First-principles data

When 1L-In2S3 (α-In2Se3 type) (at +1% biaxial strain, in a form with sixfold metals and the middle anion moved along a lattice vector, on the polar form's lattice) is calculated with PBEsol (remark: not checked against measurements), the energy measured from that of the polar configuration is 0.86 meV per 5-atom cell.
We ran PBEsol on an α-In2Se3-type monolayer of Ga2S3 (at +1% biaxial strain, in a form that is polar, but stacked as AbBaC, on the polar form's lattice) (remark: not checked against measurements) and found that its energy measured from that of the polar configuration is 5.77 meV per 5-atom cell.
When an α-In2Se3-type monolayer of Ga2Se3 (at -1% biaxial strain, in a form with sixfold metals and the middle anion moved along a lattice vector, on the polar form's lattice) is calculated with LDA (remark: not checked against measurements; the gap closes away from the polar form, so it's sensitive to the k-mesh), the energy measured from that of the polar configuration is 99.81 meV per 5-atom cell.
When an α-phase In2Se3 monolayer (in a form with sixfold metals and the middle anion moved along a lattice vector, on its own relaxed lattice) is calculated with r2SCAN (remark: not checked against measurements), the energy measured from that of the polar configuration is 29.11 meV per 5-atom cell.